First-principles data

compound; space group; system; theory; remark; substitution energy E_sub [eV]
In2Ga4P5As; R3; Ge substituting for P (next to 4 Ga), 1 in 10; LAK; doubtful: it includes the strain energy of another functional's geometry; 1.62
Mn₂CoAl intermetallic; F4̄3m; Hg substitutional on Al, on 1 of 8 sublattice sites; GGA-PBEsol; doubtful; 3.04
HgTeO3; P-1; Cd substituting for Hg (5-fold site), 1 in 8; r2SCAN+D3(BJ); doubtful: it includes the strain energy of another functional's geometry; -2.02
W2ReO9; Cmmm; Nb substituting for W, 1 in 4; r2SCAN meta-GGA; -; -1.69
TaNb₂N₃ (tantalum niobium nitride); Imm2; W substitutional on Nb (site 2 of 2), on 1 of 8 sublattice sites; TM; doubtful: it includes the strain energy of another functional's geometry; 1.84
MgLaRhGe₂ (magnesium lanthanum rhodium germanide); I4̄m2; Ba substitutional on La, on 1 of 5 sublattice sites; AM05+SOC; doubtful: it includes the strain energy of another functional's geometry; 1.61
InGa3Al2N6; P31m; P substituting for N (next to 1 Al and 3 Ga), 1 in 18; GGA-PBEsol; -; 2.20
HgZn₅Se₆ (mercury zinc selenide); P1; Al substitutional on Zn (site 1 of 5), on 1 of 20 sublattice sites; PET-MAD-S 1.6 (machine-learned potential); -; -0.26
Nb₅Te₄ (niobium telluride); I4/m; Se substitutional on Te, on 1 of 12 sublattice sites; GGA-PBEsol; -; -0.64
Sc₅Si₃ (scandium silicide); P6₃/mcm; Ba substitutional on Sc (8-fold site), on 1 of 20 sublattice sites; r2SCAN+SOC; -; 3.40
InSiTe3; P-31m; Sn substituting for In, 1 in 6; r2SCAN+D3(BJ); -; 0.65
CoCuF6; C2/m; Cd substituting for Cu, 1 in 4; BEEF-vdW; doubtful: it includes the strain energy of another functional's geometry; -1.07